Simulation summary

Formula & Symmetry & Functional & Lowest photon energy with direct absorption coefficient α_dir ≥ 1 μm⁻¹ [eV] & Theoretical optical absorption onset relative to Eg [eV] & Lowest photon energy with direct absorption coefficient α_dir ≥ 10 μm⁻¹ [eV] & Direct optical absorption coefficient α at λ = 589 nm [per μm] & Ideal solar cell efficiency for a 0.5 μm thick absorber with direct absorption only [%] \\
\hline
RbB5O6(OH)4·2H2O & Aea2 & r2SCAN+rVV10 shifted to the HSE06 gap & 8.18 & 0.68 & 9.51 & 0.00 & 0.0 \\
C18H26F12HgN2P2S2 & P-1 & r2SCAN+rVV10 shifted to the HSE06 gap & 3.95 & 0.20 & 4.21 & 0.00 & 0.1 \\
SrZn2Cl6 & C2/c & r2SCAN+rVV10 shifted to the HSE06 gap & 5.73 & 0.12 & 6.48 & 0.00 & 0.0 \\
C14H6Ag2N2O10U & P-1 & r2SCAN+rVV10 shifted to the HSE06 gap & 3.57 & 0.07 & 4.33 & 0.00 & 0.7 \\